Na2MgHgF6 (R3), R3 order with 50% unlike pairs; PET-MAD-S 1.6 (machine-learned potential); heat of formation -2.82 eV atom⁻¹
MgCd₄S₃Se₂ (R3m, no. 160); HSE12; calculated bandgap energy 2.04 eV
Ta3Nb4 (R3m); SevenNet-0 (machine-learned potential); bulk elastic modulus 183 GPa
HfZr₅S₆ (P6̄2m, no. 189); r²SCAN; second-order elastic constant C33 228.2 GPa; second-order elastic constant C44 77.39 GPa; polycrystalline Poisson's ratio ν (Hill average) 0.302; polycrystalline longitudinal sound velocity 5.870 km/s; speed of sound (shear waves, polycrystal) 3.126 km/s; Debye temperature from elastic constants 384.7 K
MoRu5 (Cmmm), at 6 GPa; r²SCAN (remark: doubtful: two programs disagree under PBEsol); imaginary refractive index (589 nm) 5.354; imaginary refractive index (193 nm) 2.665
Ge₅Se₅S (Cm, no. 8); HSE; DOS within ~0.4 eV of EF 0.325 states/eV per atom
SnGe₂ (P6₂22, no. 180); LDA; heat of formation 0.23 eV atom⁻¹
CaFeIrGe₂ (F222, no. 22), ordered I4̄m2 structure; r²SCAN; calculated bandgap energy 0.00 eV
BiO2 (C2/c), +3% biaxial strain in the (001) plane; evGW0@r2SCAN; calculated smallest direct gap 2.230 eV [observed: unstrained BiO2 (monoclinic, C2/c): optical gap 2.0 eV (powder, UV-Vis diffuse reflectance)]
Ti2NbCrC3 (Cm), on the lattice of Ti2TaNbC3; r²SCAN; net spin moment 0.25 μB/atom
CuAg₃Hg₂Si₂S₈ (P1, no. 1), under 1.5 GPa; HSE; calculated smallest direct gap 1.745 eV
TaCo6Ti5 (Cmmm); r²SCAN; average volume per atom 13.5 Å³ per atom
Y₆PbGe₃Si₄ (P1, no. 1), (001) in-plane biaxial strain of -4.5%; MACE-MPA-0 (machine-learned potential); E_strained − E_unstrained 43.54 meV atom⁻¹; mean biaxial stress (tension positive) -7.194 GPa
Mo₂Zr₂S₅Te₃ (P3m1, no. 156); rVV10 (remark: without LO-TO splitting); ω_max(Γ) 364 cm^-1
Hf4Se5S3 (Pm); r2SCAN+D3(BJ); heat of formation -1.67 eV atom⁻¹
K₂MnGeF₆ (R3̄, no. 148), (0001) in-plane biaxial strain of +2%; G0W0+BSE; electron–hole binding energy of the lowest direct excitonic state 1.786 eV; lowest bright exciton energy 4.776 eV; n_BSE(589 nm) 1.585